HSE06 hybrid DFT gives Sc2MnAuC (No. 123) (remark: not the ground state; without LO-TO splitting) a top zone-centre optical mode of 648 cm^-1.